First-principles data

K2TaTe3O12 (R-3m, No. 166) was studied in r2SCAN, where its quadrupole coupling size (Ta) equals 512 MHz, its highest NQR line (Ta) equals 110 MHz, its field gradient Vzz (Te) equals -9.10 ×10²¹ V/m² and its field gradient's asymmetry (Te) equals 0.50.

Within r2SCAN+rVV10, C7H17CoF3N5O6S (P21) is found to have a quadrupole coupling size (S) of 4.58 MHz and a highest NQR line (S) of 2.35 MHz.

Within r2SCAN+rVV10, LuGeTe3 (P-31m, No. 162) is found to have a quadrupole coupling size (Ge) of 23.1 MHz, a highest NQR line (Ge) of 3.85 MHz, a field gradient Vzz (Te) of 47.4 ×10²¹ V/m² and a field gradient's asymmetry (Te) of 0.05.

Within r2SCAN+rVV10, Ca3In3SnBi2 (P-62m, No. 189) is found to have a quadrupole coupling size (Bi) of 522 MHz and a highest NQR line (Bi) of 87.0 MHz.

Ni2PdAl2 (P4/mbm, No. 127) was studied in r2SCAN, where its quadrupole coupling size (Al) equals 7.35 MHz and its highest NQR line (Al) equals 1.95 MHz.

Within r2SCAN+rVV10, Cs4AuICl2 (I4/mmm, No. 139) is found to have a quadrupole coupling size (Cl) of 0.050 MHz and a highest NQR line (Cl) of 0.025 MHz.

Within r2SCAN+U, Ba2PuTaO6 (C2/m, No. 12) is found to have a quadrupole coupling size (Ta) of 137 MHz and a highest NQR line (Ta) of 28.8 MHz.

TaPt3Zn2 (P4/mmm, No. 123) was studied in r2SCAN, where its quadrupole coupling size (Zn) equals 3.30 MHz and its highest NQR line (Zn) equals 0.991 MHz.

TiPdCu2Zn (P21/m, No. 11) was studied in r2SCAN, where its quadrupole coupling size (Pd) equals 74.6 MHz, its highest NQR line (Pd) equals 21.8 MHz, its field gradient Vzz (Zn) equals 1.22 ×10²¹ V/m², its field gradient's asymmetry (Zn) equals 0.42, its quadrupole coupling size (Zn) equals 3.59 MHz and its highest NQR line (Zn) equals 1.04 MHz.

Cu2Zn2Ga (C2/m, No. 12) was studied in r2SCAN, where its quadrupole coupling size (Zn) equals 2.91 MHz, its highest NQR line (Zn) equals 0.830 MHz, its field gradient Vzz (Ga) equals 2.67 ×10²¹ V/m², its field gradient's asymmetry (Ga) equals 0.64, its quadrupole coupling size (Ga) equals 11.0 MHz and its highest NQR line (Ga) equals 5.89 MHz.

Within r2SCAN, Cu4Zn8In (I4/mmm, No. 139) is found to have a quadrupole coupling size (In) of 15.0 MHz and a highest NQR line (In) of 2.50 MHz.

VMoPd3 (C2/m, No. 12) was studied in r2SCAN, where its quadrupole coupling size (Mo) equals 0.754 MHz and its highest NQR line (Mo) equals 0.220 MHz.

Within r2SCAN, ScMn2B6 (Immm) is found to have a quadrupole coupling size (Mn) of 21.9 MHz and a highest NQR line (Mn) of 6.08 MHz.

Within r2SCAN, CaLa2Co9 (R-3m) is found to have a quadrupole coupling size (La) of 37.7 MHz and a highest NQR line (La) of 8.08 MHz.

Cu2Sb-type manganese aluminum germanide (P4/nmm, No. 129) was studied in r2SCAN, where its quadrupole coupling size (Al) equals 8.49 MHz, its highest NQR line (Al) equals 2.55 MHz, its field gradient Vzz (Ge) equals -7.88 ×10²¹ V/m², its field gradient's asymmetry (Ge) equals 0.00, its quadrupole coupling size (Ge) equals 37.4 MHz and its highest NQR line (Ge) equals 6.23 MHz.

Within r2SCAN+rVV10, C18H24CuN2O12 (P-1, No. 2) is found to have a quadrupole coupling size (Cu) of 65.7 MHz and a highest NQR line (Cu) of 33.0 MHz.